Simulation summary

We ran ωB97M-V//ωB97X-D3(BJ) on gaseous B(OH2) (name: aquaboron) and found that its B 2s character of the excess-electron orbital in the fragmented anion is 62 %, its B 2p character of the excess-electron orbital in the fragmented anion is 25 %, its O 2p character of the excess-electron orbital in the fragmented anion is 5 %, its contribution from outside the free atoms' occupied shells to the added electron's orbital in the fragmented anion is 8 % and its ⟨r²⟩^(1/2) of the extra electron's orbital in the dissociated anion is 1.4 Å.